Calculated properties

crystal, symmetry, system, method, remark, energy of defect formation with the Fermi level at the gap centre [eV]
Cu2Al2Se3S, C2, "Si on Al's site, in the growth that favours it most", r2SCAN with HSE06 band edges, further charges may be stable, 0.92
Ga4SnO7, Pmn21, "O vacancy, site 4b at 0.14 0.18 0.65, in the growth that favours it most", r2SCAN with HSE06 band edges, further charges may be stable, 0.45
Ba2MgC6O6N6, R-3, "La_Ba defect, in equilibrium with the phases into which the crystal would decompose", r2SCAN with HSE06 band edges, further charges may be stable, 0.48
Heusler Ru2TiSn, -, "V_Sn defect, in the growth that favours it most", r2SCAN with HSE06 band edges, further charges may be stable, 0.87
InAsS4, I-4, "As_i defect, in the growth that favours it most", r2SCAN+rVV10 with HSE06 band edges, further charges may be stable, 1.85
chalcopyrite cadmium tin arsenide, -, "V_As defect, in the growth that favours it most", r2SCAN+rVV10 with HSE06 band edges, further charges may be stable, 1.60
Zn3SeS2, Cc, "N_S defect, site 4a at 0.39 0.25 0.63, in the growth that favours it most", r2SCAN with HSE06 band edges, -, 1.49
ZnSnAsP, I212121, "As on P's site, in the growth that favours it most", r2SCAN with HSE06 band edges, -, 0.03
KBOF2, P21/c, "S_F defect, site 4e at 0.09 0.72 0.37, in the growth that favours it most", r2SCAN with HSE06 band edges, -, 1.98
SrCa5S6, C2/m, "Li_Ca defect, site 4g at 0 0.33 0, in the growth that favours it most", r2SCAN with HSE06 band edges, -, 0.18
ZrCuSiAs-type LaZnAsO, P4/nmm, "Se on As's site, in the growth that favours it most", r2SCAN with HSE06 band edges, -, 0.39
zinc blende gallium(III) arsenide, -, "Ti_i defect, in the growth that favours it most", r2SCAN with HSE06 band edges, further charges may be stable, 2.81
AgCd2GaSe4, I-42m, "Co_Ga defect, in the growth that favours it most", r2SCAN+rVV10 with HSE06 band edges, -, 0.77
ordered ZnSe0.8S0.2, R3m, "Tm_Zn defect, site 3a at 0 0 0, in the growth that favours it most", r2SCAN with HSE06 band edges, -, 0.76
K2Zr(BO3)2, R-3m, "V_B defect, in the growth that favours it most", r2SCAN with HSE06 band edges, -, 2.98
WOBr4, I4, "F on O's site, in equilibrium with the phases into which the crystal would decompose", r2SCAN+rVV10 with HSE06 band edges, further charges may be stable, -0.83
Sr2ZnS3, Pnma, "V_S defect, site 4c at 0.37 0.25 0.57, in the growth that favours it most", r2SCAN with HSE06 band edges, further charges may be stable, 1.45
HfMo2O8, P-31c, "F on O's site, site 12i at 0.05 0.36 0.8, in the growth that favours it most", r2SCAN+rVV10 with HSE06 band edges, further charges may be stable, -0.18
inverse spinel magnesium gallate, Imma, "H_i defect, in the growth that favours it most", r2SCAN with HSE06 band edges, -, 0.64
DyPdBi, F-43m, "interstitial H, in the growth that favours it most", r2SCAN with HSE06 band edges, -, 1.42
RuPS, P21/c, "F on S's site, in the growth that favours it most", r2SCAN with HSE06 band edges, -, 2.17
BeGeP2, I-42d, "P_Ge defect, in the growth that favours it most", r2SCAN with HSE06 band edges, further charges may be stable, 0.59
half-Heusler DyNiBi, -, "C_Bi defect, in the growth that favours it most", r2SCAN with HSE06 band edges, -, 3.03
ordered Ba1.5Sr0.5ZnWO6, R3m, "V_Ba defect, site 3a at 0 0 0.25, in the growth that favours it most", r2SCAN with HSE06 band edges, -, 1.56